Compound, Symmetry, Case, Method, Remark, Result
Zr2Ti2NbN5, Immm, "(010) surface, 8.8 Å film", DFT-PBEsol, -, electronic density of states near the Fermi level (within about 0.2 eV) 0.400 states/eV per atom
HfSSe, P2_1/m, "two-dimensional crystal, 2 layers", r²SCAN+D3(BJ), doubtful: the result may have an error that comes from the set-up or the analysis, effective mass of electrons 0.42 m_0
Sn3Si5, R3m, "As incorporated on the Si sublattice (As_Si) (site 4 of 5), under +1.6% of biaxial strain in the (0001) plane, 1 in 20", DFT (LDA), -, electronic density of states near the Fermi level (within about 0.4 eV) 0.110 states/eV per atom
HgK2As, P6_3/mmc, -, PET-MAD-S 1.6 (machine-learned potential), -, volume per atom 31 Å^3/atom